* gas-phase reaction Al(CH3CH(CH3)O)I2 → Al(CH3CHO)I2 + CH3: ωB97M-V//PBE0-D3(BJ) (remark: not checked against measurements) 298 K enthalpy of reaction 366.4 kJ mol⁻¹
* gas-phase oxidative addition Ru(C2H5)Cp(CO) + SiH2Cl2 → Ru(SiH2Cl)(C2H5)CpCl(CO): PBE0-D3(BJ)//ωB97X-D3(BJ) (remark: the same calculation in ωB97M-V missed its lab check on transition metals' reaction enthalpies; the bond is only partly broken in the product) H(products) − H(reactants) at 298 K -43.4 kJ mol⁻¹
* ligand-exchange pathway from ZnCl2 + AlH3 to ZnHCl + AlH2Cl in the gas phase: r²SCAN-D4//ωB97X-D3(BJ) (remark: not checked against measurements) H(products) − H(reactants) at 298 K -58.0 kJ mol⁻¹
* gas-phase oxidative addition Rh(C2H4)Cp + NH3 → RhH(C2H4)(NH2)Cp: PBE0-D3(BJ)//ωB97X-D3(BJ) (remark: the same calculation in ωB97M-V missed its lab check on transition metals' reaction enthalpies) H(products) − H(reactants) at 298 K -7.3 kJ mol⁻¹
* gas-phase reaction InCp3 + H2O → InCp2(OH) + CpH: ωB97M(2)//PBE0-D3(BJ) (remark: not checked against measurements) molar enthalpy of reaction, Δ_rH_m, at 298 K 21.2 kJ mol⁻¹
* gas-phase reaction Co(CH2CHCH2)(CO)3 → Co(CH2CHCH2)(CO)2 + CO: ωB97M-V//PBE0-D3(BJ) (remark: this method missed its lab check) 298 K enthalpy of reaction 85.2 kJ mol⁻¹
* gas-phase reaction Rh(EtCp)(CO)2 → Rh(CO)2 + EtCp: CCSD(T)//PBE0-D3(BJ) (remark: not checked against measurements) 298 K enthalpy of reaction 393.6 kJ mol⁻¹
* gas-phase reaction Si(NMe2)3(StBu) → Si(NMe2)3(SH) + Me2C=CH2: ωB97M(2)//PBE0-D3(BJ) (remark: not checked against measurements) molar enthalpy of reaction, Δ_rH_m, at 298 K 69.4 kJ mol⁻¹
* gas-phase oxidative addition CoCp(CO) + CH3OH → CoH(CH3O)Cp(CO): PW6B95-D3(BJ)//ωB97X-D3(BJ) (remark: the same calculation in ωB97M-V missed its lab check on transition metals' reaction enthalpies) H(products) − H(reactants) at 298 K 57.7 kJ mol⁻¹
* gas-phase reaction La(NEt2)3 → La(NHEt)(NEt2)2 + C2H4: ωB97M-V//PBE0-D3(BJ) (remark: not checked against measurements) molar enthalpy of reaction, Δ_rH_m, at 298 K 81.8 kJ mol⁻¹, reaction free energy at 298 K and 1 bar 29 kJ mol⁻¹, reaction free energy at 500 K and 1 bar -8 kJ mol⁻¹, reaction free energy at 700 K and 1 bar -45 kJ mol⁻¹
* gas-phase reaction HfI4 + Si(OCH3)(OSiH3)3 → Hf(OSi(OSiH3)3)I3 + CH3I, second reactant: a molecular model of a methoxy group; surface modeled: silica: ωB97M-V//ωB97X-D3(BJ) (remark: not checked against measurements) H(products) − H(reactants) at 298 K -81.4 kJ mol⁻¹, Gibbs free energy of reaction at 100 °C and 1 bar -70.5 kJ mol⁻¹, Gibbs free energy of reaction at 200 °C and 1 bar -68.2 kJ mol⁻¹, Gibbs free energy of reaction at 300 °C and 1 bar -66.1 kJ mol⁻¹, Gibbs free energy of reaction at 400 °C and 1 bar -64.1 kJ mol⁻¹
* gas-phase reaction Ga(iPr)Cl2 → GaHCl2 + propene: r²SCAN-D4//PBE0-D3(BJ) (remark: not checked against measurements) molar enthalpy of reaction, Δ_rH_m, at 298 K 113.5 kJ mol⁻¹
* the gas-phase reaction MoOCl4 + Si(OH)(CH3)(OSiH3)2 → Mo(OSi(CH3)(OSiH3)2)(OH)Cl4, second reactant: a molecular model of a silanol beside a methyl; surface modeled: a low-k organosilicate: PW6B95-D3(BJ)//ωB97X-D3(BJ) (remark: not checked against measurements) H(products) − H(reactants) at 298 K 14.6 kJ mol⁻¹
* gas-phase protolysis Ir(acac)(CO)2 + HCOOH → Ir(HCOO)(CO)2 + Hacac, Hacac: acetylacetone (enol), acac: acetylacetonate: ωB97M-V//ωB97X-D3(BJ) (remark: this method missed its lab check on transition metals' reaction enthalpies) H(products) − H(reactants) at 298 K 48.8 kJ mol⁻¹, Gibbs free energy of reaction at 100 °C and 1 bar 43.1 kJ mol⁻¹, Gibbs free energy of reaction at 200 °C and 1 bar 41.1 kJ mol⁻¹, Gibbs free energy of reaction at 300 °C and 1 bar 39.1 kJ mol⁻¹, Gibbs free energy of reaction at 400 °C and 1 bar 37.0 kJ mol⁻¹
* gas-phase protolysis Ru(EtCp)(dmpd) + N2H4 → Ru(NH2NH)(dmpd) + EtCpH, EtCpH: 1-ethylcyclopentadiene, dmpd: 2,4-dimethylpentadienyl: ωB97M-V//ωB97X-D3(BJ) (remark: this method missed its lab check on transition metals' reaction enthalpies) H(products) − H(reactants) at 298 K 196.0 kJ mol⁻¹, Gibbs free energy of reaction at 100 °C and 1 bar 184.0 kJ mol⁻¹, Gibbs free energy of reaction at 200 °C and 1 bar 180.6 kJ mol⁻¹, Gibbs free energy of reaction at 300 °C and 1 bar 177.2 kJ mol⁻¹, Gibbs free energy of reaction at 400 °C and 1 bar 173.8 kJ mol⁻¹
* oxidative addition MoI4(g) + SiH4(g) → MoH(SiH3)I4(g): ωB97M-V//ωB97X-D3(BJ) (remark: this method missed its lab check on transition metals' reaction enthalpies; a species has a lower, rearranged form) H(products) − H(reactants) at 298 K 157.3 kJ mol⁻¹, Gibbs free energy of reaction at 100 °C and 1 bar 209.9 kJ mol⁻¹, Gibbs free energy of reaction at 200 °C and 1 bar 223.6 kJ mol⁻¹, Gibbs free energy of reaction at 300 °C and 1 bar 237.0 kJ mol⁻¹, Gibbs free energy of reaction at 400 °C and 1 bar 250.1 kJ mol⁻¹